Relaxed structures from a DFT study of the reaction H2O* → OH* + H* on Mo(321) precovered with 3.0 (CH3)3CN per nm²

They can include metastable forms and reference structures, such as a clean host or a free molecule. Learned potentials proposed many of the starting structures, and made any amorphous part.

A slab (C20H45Mo99N5), relaxed in rev-vdW-DF2 with the first 45 atoms held:
169
Lattice="13.6343 0 0 -5.9991 12.2436 0 0 0 27.5" pbc="T T F"
Mo 0 0 6
Mo 2.363 1.36 6
Mo 4.727 2.721 6
Mo 7.09 4.081 6
Mo 9.453 5.442 6
Mo -1.818 6.802 6
Mo 0.545 8.162 6
Mo 2.909 9.523 6
Mo 5.272 10.883 6
Mo 9.271 0.291 6.841
Mo 11.635 1.652 6.841
Mo 0.364 3.012 6.841
Mo 2.727 4.373 6.841
Mo 5.09 5.733 6.841
Mo 7.453 7.093 6.841
Mo -3.818 8.454 6.841
Mo -1.454 9.814 6.841
Mo 0.909 11.175 6.841
Mo 4.908 0.583 7.683
Mo 7.272 1.943 7.683
Mo 9.635 3.304 7.683
Mo -1.636 4.664 7.683
Mo 0.727 6.025 7.683
Mo 3.09 7.385 7.683
Mo 5.454 8.745 7.683
Mo 7.817 10.106 7.683
Mo -3.454 11.466 7.683
Mo 0.545 0.875 8.525
Mo 2.909 2.235 8.525
Mo 5.272 3.595 8.525
Mo 7.635 4.956 8.525
Mo 9.998 6.316 8.525
Mo -1.272 7.677 8.525
Mo 1.091 9.037 8.525
Mo 3.454 10.397 8.525
Mo 5.817 11.758 8.525
Mo 9.817 1.166 9.366
Mo 12.18 2.526 9.366
Mo 0.909 3.887 9.366
Mo 3.272 5.247 9.366
Mo 5.636 6.608 9.366
Mo 7.999 7.968 9.366
Mo -3.272 9.328 9.366
Mo -0.909 10.689 9.366
Mo 1.454 12.049 9.366
Mo 3.111 0.123 10.226
Mo 5.472 1.476 10.22
Mo 7.818 2.823 10.242
Mo 10.176 4.199 10.218
Mo -1.094 5.549 10.214
Mo 1.277 6.916 10.212
Mo 3.632 8.272 10.204
Mo 6.007 9.63 10.219
Mo -5.262 11.001 10.218
Mo -0.694 8.583 11.037
Mo 4.043 11.293 11.036
Mo 12.381 0.398 11.064
Mo 1.126 1.787 11.068
Mo 3.487 3.137 11.072
Mo 5.851 4.494 11.097
Mo 8.205 5.85 11.075
Mo -3.071 7.202 11.079
Mo 1.652 9.937 11.064
Mo -0.913 3.411 11.849
Mo 8.036 0.692 11.901
Mo 10.389 2.053 11.916
Mo 1.434 4.797 11.903
Mo 3.838 6.154 11.902
Mo 6.193 7.498 11.884
Mo 8.552 8.849 11.91
Mo -2.711 10.21 11.888
Mo -0.348 11.602 11.92
Mo -0.518 6.426 12.743
Mo 4.195 9.177 12.74
Mo 3.665 0.966 12.784
Mo 8.47 3.701 12.789
Mo 10.766 5.094 12.791
Mo 1.813 7.825 12.769
Mo 6.576 10.51 12.782
Mo -4.711 11.899 12.751
Mo 6.039 2.384 12.884
Mo -2.495 8.052 13.435
Mo 2.237 10.782 13.448
Mo 12.964 1.282 13.462
Mo 1.63 2.633 13.466
Mo 3.887 4.004 13.527
Mo 6.359 5.294 13.534
Mo 8.673 6.676 13.596
Mo -0.197 9.423 13.556
Mo 4.578 12.126 13.555
Mo 11.022 2.849 14.248
Mo 4.293 6.995 14.222
Mo -4.522 9.621 14.22
Mo 6.266 0.065 14.272
Mo 8.528 1.429 14.289
Mo -0.391 4.25 14.347
Mo 1.965 5.64 14.324
Mo 6.565 8.261 14.251
Mo -2.302 10.994 14.251
N 5.614 3.623 14.585
N 10.34 1.133 15.308
N 8.324 8.021 15.314
N -0.543 10.683 15.325
N 0.792 4.967 15.792
H 4.129 1.926 16.043
H 7.74 2.619 16.099
C 5.721 3.431 16.056
H 7.68 4.399 16.138
H -0.163 8.092 16.134
H 5.321 10.888 16.063
H 12.875 0.571 16.173
H 5.799 1.262 16.162
H 5.257 5.533 16.439
H -3.069 7.003 16.446
H 1.761 9.703 16.417
C 5.126 2.091 16.481
C 7.18 3.492 16.506
H 3.857 4.446 16.481
H 9.311 5.76 16.511
H -1.818 8.619 16.512
H 3.611 11.045 16.526
C 10.749 0.663 16.662
C -0.337 10.191 16.714
C 4.917 4.534 16.761
C 8.555 7.79 16.766
C -0.765 8.725 16.809
C 4.627 11.38 16.768
C 12.21 1.043 16.922
H 12.343 2.134 16.861
H -3.735 9.505 16.922
H 6.941 6.364 17.025
C 9.633 6.717 16.953
H 1.47 11.357 17.031
C 1.139 10.308 17.1
H 0.714 2.724 17.266
H -1.336 4.282 17.303
C 0.758 4.907 17.259
H 6.444 8.062 17.266
H 8.196 9.872 17.309
H -2.237 11.08 17.34
H 2.343 3.409 17.404
H -1.098 6.04 17.409
C 7.255 7.331 17.433
C 8.991 9.115 17.41
H 1.276 7.012 17.52
H 8.8 1.048 17.562
H 5.062 2.027 17.579
H 9.923 2.435 17.628
H 7.265 3.433 17.603
H 2.674 5.916 17.558
C 9.852 1.339 17.709
C 1.298 3.538 17.715
C -0.697 5.071 17.733
C -1.19 11.03 17.681
H -0.651 8.352 17.84
H 4.877 11.043 17.788
H -0.807 12.054 17.758
H 12.534 0.706 17.921
H 5.008 4.461 17.857
C 1.623 6.027 17.86
H 9.848 6.555 18.023
H 1.309 9.955 18.131
H 7.395 7.22 18.521
H 9.212 8.982 18.482
H 10.153 1.042 18.726
H -1.179 10.583 18.687
H 1.247 3.45 18.812
H -0.762 5.009 18.832
H 1.578 6.001 18.961
